{"compound": "amorphous In-Ga oxide (In:Ga = 1:5)", "system": "O atom (bonded to 3 Ga; 3.17 Å from the defect) at an O vacancy holding one H (charge -1; as H on metal; the missing O was bonded to 3 Ga; nearest metals Ga at 2.0 Å, Ga at 2.2 Å, Ga at 2.2 Å, Ga at 3.4 Å and In at 3.5 Å)", "method": "LAK on r²SCAN geometries", "remark": "such values missed their lab check; a learned potential made the glass; it may ionize in a larger cell; metals trap two of the electrons, and in HSE06 such forms are almost never as stable as charge +1", "¹⁷O quadrupolar coupling constant C_Q [MHz]": 5.10}